Computed values

[SOGGA] Fr2CaH4 (francium calcium hydride) (I4/mmm, No. 139): theoretical bandgap energy = 2.3 eV